Calculated properties

Calculations on N_i^× in Mg3La4Ag [P4/mmm] (supercell size: 32 atoms) with r2SCAN yield an electronic DOS in a window of about ±0.4 eV centered on the Fermi energy of 0.920 states/eV per atom. With r2SCAN, we obtain for Sn substituting for Ta (site 2 of 2) in 6R-TaS2 [R3m] (1 in 8) an electronic DOS in a window of about ±0.4 eV centered on the Fermi energy of 0.412 states/eV per atom. Calculations on Mo3W3Ir4Ni2 [Imm2] with PBEsol yield an electronic DOS in a window of about ±0.4 eV centered on the Fermi energy of 0.779 states/eV per atom and a ΔE_mix vs. P-6m2 Mo3Ir2Ni and P-6m2 W3Ir2Ni of 0.132 meV/atom. Calculations on Na_Sr in SrCa2Pt9 [R-3m] (substitution level 1/4) with PBEsol yield an electronic DOS in a window of about ±0.4 eV centered on the Fermi energy of 0.570 states/eV per atom.